First-principles data

amorphous In-Ga-Zn oxide (In:Ga:Zn = 3:2:1), Ga atom (bonded to 4 O at 1.81 to 1.86 Å), defect-free, quenched sample 3 | LAK on r2SCAN geometries (remark: such values missed their lab check; a learned potential made the glass) | ⁷¹Ga C_Q -12.3 MHz
rutile tin dioxide, fluorine–nitrogen defect pair (F_O–N_O), charge +1, spin 1/2, about C2v symmetry, nucleus: O with 3 Sn at 2.05 to 2.09 Å, 2.9 Å from the atom with the most spin, mean of 4 alike | HSE06 hybrid DFT | isotropic ¹⁷O HFCC -2.26 MHz | electron–nuclear dipolar coupling constant T for ¹⁷O (A∥ = A_iso + 2T) -2.79 MHz | ¹⁷O quadrupolar coupling constant C_Q 6.59 MHz | asymmetry parameter of the electric-field-gradient (EFG) tensor 0.24 | Voronoi spin population of the atom 0.013 electrons | atomic p spin population ρ_p (PAW sphere) 0.011 electrons
monoclinic gallium oxide, indium–vacancy defect pair (In_Ga–V_O), ground-state configuration in each charge state | HSE06 hybrid DFT (remark: the pair may not be bound; its two charges lie on unlike sites or axes; not checked against measurements) | transition level ε(+2/0) measured from the VBM 2.61 eV | pressure coefficient of the (+2/0) transition level relative to the valence band maximum -27 meV/GPa | rate of change with pressure of E_C − E_T for the (+2/0) level 74 meV/GPa
trinickel aluminide (space group Pm-3m, cubic), helium interstitial (He_i), ground-state configuration, He adjacent to 6 Ni | r2SCAN meta-GGA (remark: run without spin, though r2SCAN would give the crystal moments; rough, from a coarse k-mesh) | trace of the relaxation volume tensor 7.4 Å³